LiFe3PdP12 (#148); a learned potential, quasi-harmonic to first order, on a structure that the potential relaxed and DFT didn't; average linear thermal expansion coefficient at 300 K (machine-learning potential) 7.8 10⁻⁶/K; average coefficient of linear thermal expansion between 300 and 1000 K from a machine-learned interatomic potential 8.8 10⁻⁶/K; mean Grüneisen constant at 300 K using a machine-learned force field 1.42; MLIP-predicted isochoric thermal pressure coefficient at 300 K 3.46 MPa/K; lattice thermal expansion coefficient (1/a)(da/dT) at 300 K with an ML potential 8.3 10⁻⁶/K; αb (300 K, MLIP) 8.3 10⁻⁶/K
Rb2ZrTe2Se (#36); r²SCAN+rVV10; E_form -1.31 eV atom⁻¹
RbCd2SbBr2 (#115); DD-RSH-CAM with spin-orbit coupling; computed minimum direct energy gap less the fundamental gap with the dielectric-dependent range-separated hybrid DD-RSH-CAM 0.16 eV
Cs2BaF4 (#65); HSE; computed minimum vertical gap between the valence and conduction bands 7.17 eV
La4MgO6Te (#123); r²SCAN (remark: or more); m*e along the heaviest axis 50 m0; hole effective mass in the heaviest direction 50 m0
Tb3Pd4In (#229); a learned potential, quasi-harmonic to first order, on a structure that the potential relaxed and DFT didn't; average linear thermal expansion coefficient at 300 K (machine-learning potential) 16.1 10⁻⁶/K; average coefficient of linear thermal expansion between 300 and 1000 K from a machine-learned interatomic potential 16.3 10⁻⁶/K; mean Grüneisen constant at 300 K using a machine-learned force field 2.39; MLIP-predicted isochoric thermal pressure coefficient at 300 K 4.86 MPa/K; lattice thermal expansion coefficient (1/a)(da/dT) at 300 K with an ML potential 16.1 10⁻⁶/K; αb (300 K, MLIP) 16.1 10⁻⁶/K
Na2PbSnF6 (#146); r²SCAN; electronic part of the relative permittivity at the r²SCAN level 2.72
NaNdTi2O6 (#63); r²SCAN; E_form -3.30 eV atom⁻¹
As2P2S4 (#14); r²SCAN; volumetric mass density 2.64 g/cm³; ΔE vs. competing phases 43 meV per atom; cohesive energy (E_coh) 3.19 eV atom⁻¹
orthorhombic SnS (#62); derived from perturbation theory for the dielectric response (r²SCAN); maximum principal refractive index n_max 3.66; average transverse effective charge of tin 3.48 e
Pd2SnPo (#187); r²SCAN; volume 22.0 Å3/atom
LaOsI (#164); r²SCAN+rVV10; volumetric mass density 7.98 g/cm³; ΔE vs. competing phases 56 meV per atom; cohesive energy (E_coh) 5.66 eV atom⁻¹; Fermi-level density of states 0.43 per eV per atom
ScWTcOs (P4/nmm); r²SCAN; phonon-limited resistivity at 300 K along the most conductive direction (r2SCAN) 6.95 micro-ohm cm; resistivity anisotropy ρ_max/ρ_min (r2SCAN) 1.42; ρph(77 K) from Ziman's formula with r2SCAN 1.07 micro-ohm cm; phonon-limited temperature coefficient of resistivity α (r2SCAN, 300 K) 0.371 % per K; τ_Drude (300 K, r2SCAN) 39.8 fs; r2SCAN plasma frequency 3.99 eV
ordered In0.5Ga0.5S (#8); HSE; computed minimum vertical gap between the valence and conduction bands 2.64 eV
Ta2AlC MAX phase (#194); r²SCAN+rVV10, from the Fermi surface; mean plasma frequency 5.04 eV
TlBO2 (P21); HSE; computed bandgap 3.72 eV
BaSnS3 (#62); r²SCAN; E_form -1.33 eV atom⁻¹
SrCaSn (#62); r²SCAN+rVV10; electron density-of-states effective mass 0.38 m0; effective electron mass mn* in the direction of lowest mass 0.11 m0; m*e along the heaviest axis 0.81 m0; energy of the next band above the CBM at the same k-point, relative to the CBM 0.81 eV; hole density-of-states effective mass 1.03 m0; smallest principal effective mass of holes 0.23 m0
Li2IrSi3 (#194); r²SCAN; E_form -0.51 eV atom⁻¹
ZnPtF6 (#148); r²SCAN; computed minimum vertical gap between the valence and conduction bands 2.70 eV
PbPoF6 (Fm-3m); r²SCAN+rVV10; magnetic moment per atom 0.00 μB/atom
Rb2Se3 (#36); an optimally tuned hybrid with spin-orbit coupling; computed bandgap 2.31 eV
InNbS2 (#187); GGA-PBEsol; volumetric mass density 5.88 g/cm³; Fermi-level density of states 0.26 per eV per atom
Tl3IBr2 (#63); r²SCAN+rVV10; E_form -0.86 eV atom⁻¹
CaMn2P2 (#164); r²SCAN; electron density-of-states effective mass 3.16 m0; effective electron mass mn* in the direction of lowest mass 0.87 m0; m*e along the heaviest axis 1.12 m0; energy of the next band above the CBM at the same k-point, relative to the CBM 1.12 eV; hole density-of-states effective mass 0.91 m0; smallest principal effective mass of holes 0.37 m0
delafossite CuScO2 (#166); r²SCAN; E_form -2.59 eV atom⁻¹
BaGa2Si2 (#139); GGA-PBE; magnetic moment per atom 0.00 μB/atom
LaIn3 (#221); isotropic Eliashberg theory in PBEsol; isotropic Migdal–Eliashberg critical temperature 0.6 K; vs measured: superconducting temperature 0.7 K (L1_2)
Zr5Ti9S28 (P2/m); derived from perturbation theory for the dielectric response (r²SCAN); maximum principal refractive index n_max 3.92; largest principal component of the Born dynamical charge on zirconium 9.55 e
BiSbOS2 (P21/m); HSE; computed minimum vertical gap between the valence and conduction bands 0.63 eV
Ca2SnO4 (Pbam); HSE; computed minimum vertical gap between the valence and conduction bands 4.57 eV; vs measured: band gap 5.05 eV
TaNS (#59); r²SCAN+rVV10; magnetic moment per atom 0.00 μB/atom